anatase titania by optB86b-vdW → conduction-band effective mass 0.58 m0; vs expt.: electron mass = 1 m_e (anatase, smallest effective mass, slightly oxygen-deficient)
Hf2Zr3O10 (R-3m, rhombohedral), +3% biaxial strain in (0001), no Poisson relaxation by RPBE → conduction-band effective mass 0.97 m0
SnPbSi2O8 (Pm), on the lattice of SnGeSi2O8 by vdW-DF-cx → conduction-band effective mass 0.40 m0
Al4Se3S (P3m1, trigonal), -1.5% (0001) biaxial strain by revPBE+D3(BJ) → conduction-band effective mass 0.87 m0
rock-salt RbBr (Fm-3m) by r2SCAN meta-GGA → conduction-band effective mass 0.39 m0
Na2HgO2 (I4/mmm, tetragonal), +2.4% (001) biaxial strain by WC → conduction-band effective mass 0.56 m0
TiSiC2 (P3m1, trigonal), at p = 12 GPa by DFT (PBE) → conduction-band effective mass 0.90 m0
YTaO4 (P-4m2) by r2SCAN+D3(BJ) (remark: doubtful) → conduction-band effective mass 0.73 m0